Computed values

Q: What does r2SCAN+D3(BJ) give for SbS2 in C2/m (+1% biaxial strain in (001), no Poisson relaxation) (remark: doubtful: the cell may not be fully relaxed; without LO-TO splitting)?
A: The highest phonon wavenumber at q = 0 (without LO–TO splitting) is 482 cm-1.

Task: estimate the PBEsol+SOC result for rock-salt indium(II) selenide in Fm-3m ((001) in-plane biaxial strain of +2.25%) (remark: doubtful: the k-mesh, or the interpolation on it, may be too coarse; without LO-TO splitting).
Answer: highest phonon wavenumber at q = 0 (without LO–TO splitting) 129 cm-1
Experimentally, unstrained InSe (γ (3R), R3m) has a highest zone-centre phonon of 225 cm⁻¹ (single crystal, A1 nonpolar mode, Raman scattering).

Q: What does HSE06 give for L12 TiIr3 in Pm-3m ((111) in-plane biaxial strain of +2%) (remark: without LO-TO splitting)?
A: The highest phonon wavenumber at q = 0 (without LO–TO splitting) is 204 cm-1.

Task: estimate the r2SCAN result for Rb2LiIrI6 in P-3m1 (P = 4 GPa) (remark: without LO-TO splitting).
Answer: highest phonon wavenumber at q = 0 (without LO–TO splitting) 299 cm-1

Q: What does HSE12 give for Hf2CSi in P63/mmc (remark: without LO-TO splitting)?
A: The highest phonon wavenumber at q = 0 (without LO–TO splitting) is 605 cm-1.

Task: estimate the PET-OMAD-S (machine-learned potential) result for In5As4Sb in I-4m2 (remark: without LO-TO splitting).
Answer: highest phonon wavenumber at q = 0 (without LO–TO splitting) 216 cm-1

Q: What does PET-OMAD-S (machine-learned potential) give for Mo3Pb in Pm-3n (remark: without LO-TO splitting)?
A: The highest phonon wavenumber at q = 0 (without LO–TO splitting) is 224 cm-1.

Task: estimate the r2SCAN result for HfZr2C3 in P3m1 (+1.6% biaxial strain in (0001), no Poisson relaxation) (remark: without LO-TO splitting).
Answer: highest phonon wavenumber at q = 0 (without LO–TO splitting) 654 cm-1